## amorphous InGaZnO4 of low density (4.75 g/cm³), O atom (bonded to 1 In, 1 Ga and 1 Zn; 2.78 Å from the defect) at interstitial H (charge -1; as H on metal; nearest metals Zn at 1.7 Å, In at 1.8 Å, Zn at 2.9 Å, In at 3.2 Å and Ga at 3.3 Å)
r2SCAN meta-GGA results
remark: such values missed their lab check; a learned potential made the glass; usually not the lowest form at this charge
C_Q (e²qQ/h) of ¹⁷O: 4.87 MHz
EFG tensor asymmetry: 0.66

## amorphous indium gallium zinc oxide with an atomic ratio of In:Ga:Zn = 2:1:2, O atom (bonded to 1 In and 2 Zn at 1.90 to 2.10 Å), sample 4, generated by quenching, no defect introduced
LAK on r2SCAN geometries results
remark: such values missed their lab check; a learned potential made the glass
C_Q (e²qQ/h) of ¹⁷O: 3.84 MHz

## amorphous In-Zn oxide (In:Zn = 1:3), O atom (bonded to 1 In and 4 Zn; 3.93 Å from the defect) at an O vacancy (charge 0; the missing O was bonded to 1 In and 3 Zn; nearest metals Zn at 1.8 Å, Zn at 1.8 Å, Zn at 1.8 Å, In at 2.2 Å and Zn at 3.1 Å)
LAK on r2SCAN geometries results
remark: such values missed their lab check; a learned potential made the glass; includes a lasting rearrangement of the glass
C_Q (e²qQ/h) of ¹⁷O: 1.71 MHz

## amorphous indium gallium zinc oxide with an atomic ratio of In:Ga:Zn = 5:1:6, O atom (bonded to 1 In, 2 Ga and 1 Zn at 1.90 to 2.19 Å), sample 1, generated by quenching, no defect introduced
LAK on r2SCAN geometries results
remark: such values missed their lab check; a learned potential made the glass
C_Q (e²qQ/h) of ¹⁷O: 2.52 MHz

## a-In-Ga-O (cation ratio In:Ga = 2:1), O atom (bonded to 1 In and 2 Ga; 2.60 Å from the defect) at interstitial H (charge +1; as a hydroxyl; nearest metals Ga at 2.5 Å, Ga at 2.6 Å, In at 2.7 Å, In at 2.8 Å and In at 2.9 Å)
HSE06 on r2SCAN geometries results
remark: such values missed their lab check; a learned potential made the glass
C_Q (e²qQ/h) of ¹⁷O: 4.76 MHz

## amorphous In-Ga-Zn oxide (In:Ga:Zn = 5:1:3), O atom (bonded to 3 In and 1 Zn; 2.56 Å from the defect) at an O vacancy holding one H (charge -1; as H on metal; the missing O was bonded to 2 In, 1 Ga and 1 Zn; nearest metals In at 1.8 Å, In at 1.9 Å, In at 2.7 Å, In at 3.3 Å and Ga at 3.6 Å)
HSE06 on r2SCAN geometries results
remark: such values missed their lab check; a learned potential made the glass; it may ionize in a larger cell; metals trap two of the electrons, and in HSE06 such forms are almost never as stable as charge +1
C_Q (e²qQ/h) of ¹⁷O: 1.55 MHz

## a-In-Zn-O (cation ratio In:Zn = 1:1), O atom (bonded to 3 In and 1 Zn at 2.00 to 2.26 Å), sample 4, generated by quenching, no defect introduced
HSE06 on r2SCAN geometries results
remark: such values missed their lab check; a learned potential made the glass
C_Q (e²qQ/h) of ¹⁷O: -1.29 MHz

## amorphous-phase Ga2O3, O atom (bonded to 3 Ga; 3.62 Å from the defect) at interstitial H (charge -1; as a hydroxyl; nearest metals Ga at 2.5 Å, Ga at 2.5 Å, Ga at 2.6 Å, Ga at 2.7 Å and Ga at 2.7 Å)
HSE06 on r2SCAN geometries results
remark: such values missed their lab check; a learned potential made the glass; metals trap two of the electrons, and in HSE06 such forms are almost never as stable as charge +1; includes a lasting rearrangement of the glass
C_Q (e²qQ/h) of ¹⁷O: 5.84 MHz